{"formula": "In3Te", "sg": "R-3m", "case": "(10-14) face", "xc": "r²SCAN+rVV10", "E_surf [J/m2]": 0.40}
{"formula": "CsCuPTeSe2", "sg": "P21/c", "xc": "HSE06", "calculated bandgap energy [eV]": 1.96}
{"formula": "Hf8C3N4", "sg": "C2/m", "xc": "r²SCAN", "bulk modulus B [GPa]": 246}
{"formula": "Y2PaRu2", "sg": "C2/c", "xc": "r²SCAN", "r2SCAN electron-phonon resistivity at room temperature in the lowest-resistivity direction [μΩ-cm]": 255.62, "resistivity ratio of the least conductive to the most conductive direction at the r2SCAN level": 1.77, "phonon-limited resistivity at 77 K from the Ziman formula (r2SCAN) [μΩ-cm]": 68.84, "r2SCAN phonon-limited TCR at room temperature [% per K]": 0.345, "Drude mean free time of electrons at room temperature from the r2SCAN functional [fs]": 3.6, "Drude plasma frequency calculated with r2SCAN [eV]": 2.03}
{"formula": "Ca3MgAg3", "sg": "Cmcm", "case": "spin-orbit: if heavy", "xc": "r²SCAN", "electrical resistivity of a square nanowire 8 nm wide at room temperature (r2SCAN, with any SOC correction) [μΩ-cm]": 25.0}
{"formula": "MnNiAl2", "sg": "P4/mmm", "xc": "r²SCAN, Reuss's bound at 300 K", "bulk modulus in the Reuss approximation at room temperature from the r2SCAN meta-GGA [GPa]": 111.3}
{"formula": "NaSrCu2Sb2", "sg": "P-3m1", "case": "(0001) surface", "xc": "r²SCAN+rVV10", "workfunction [eV]": 2.89}
{"formula": "(SF3)(BF4)", "sg": "P212121", "xc": "rev-vdW-DF2", "calculated bandgap energy [eV]": 5.38}
{"formula": "Mg11CdO12", "sg": "P4/mmm", "xc": "HSE06", "ρ [g/cm^3]": 4.07, "energy above the convex hull of competing phases [meV atom⁻¹]": 41}
{"formula": "V3SiC", "sg": "Cmcm", "case": "spin-orbit: if heavy", "xc": "linear response in r²SCAN", "electron-phonon coupling constant λ": 0.42}
{"formula": "KHI2", "sg": "I4/mcm", "xc": "r²SCANh", "optical dielectric constant": 3.28, "frequency of the softest optical mode at the Brillouin-zone center [cm⁻¹]": 29, "ω_max(Γ) with LO–TO splitting [cm⁻¹]": 1065}
{"formula": "Cs2Hf3O6(O2)", "sg": "C2/m", "xc": "HSE06", "remark": "without LO-TO splitting", "highest phonon wavenumber at q = 0 (without LO–TO splitting) [cm⁻¹]": 953}
{"formula": "Y2Sc2Te3Se2S2", "sg": "P-1", "case": "temperature: 300", "xc": "Boltzmann equation in r²SCAN", "average lattice thermal conductivity at room temperature from the Boltzmann transport equation with r2SCAN [W m⁻¹ K⁻¹]": 1.98, "smallest principal value of the lattice thermal conductivity tensor at room temperature from the Boltzmann transport equation with r²SCAN [W m⁻¹ K⁻¹]": 1.09, "max-to-min anisotropy ratio of the phonon thermal conductivity at room temperature from r²SCAN BTE calculations": 2.37, "mean relative phonon linewidth at room temperature (BTE, r2SCAN) [%]": 2.36, "coherence fraction κC/(κP + κC) at room temperature from r2SCAN BTE calculations [%]": 7.65}
{"formula": "HfSnO3", "sg": "R-3", "case": "carriers: holes", "xc": "PBEsol, with HSE06's band energies", "full-matrix-element hole mobility along the axis where it is largest [cm2/V·s]": 95, "μp in the basal plane of a uniaxial (tetragonal, trigonal or hexagonal) crystal [cm2/V·s]": 95, "hole mobility parallel to the c axis of a uniaxial crystal [cm2/V·s]": 82, "weighted hole mobility μ(m*_DOS/me)^(3/2) [cm2/V·s]": 37, "hole momentum relaxation time [fs]": 29, "thermopower magnitude at a hole density of 10¹⁸ cm⁻³ from the same model [μV K⁻¹]": 360}
{"formula": "Na3MnF6", "sg": "P21/c", "xc": "r²SCAN+U", "remark": "the magnetic order is undecided", "net magnetization [μ_B/atom]": 0.40}
{"formula": "ThSn2N", "sg": "Cmcm", "xc": "r²SCAN+rVV10", "spin polarization P of the electric current (P < 0 for minority spin) [%]": 0.00, "root mean square Fermi velocity [10⁵ m/s]": 7.28, "lowest plasma frequency ωp along any direction [eV]": 1.35, "electron mean free path–resistivity product λρ_0 [10⁻¹⁶ Ω m²]": 18.2, "best-axis ρλ product [10⁻¹⁶ Ω m²]": 12.1, "resistivity scaling figure of merit ρ0 × λ (worst axis) [10⁻¹⁶ Ω m²]": 123.5}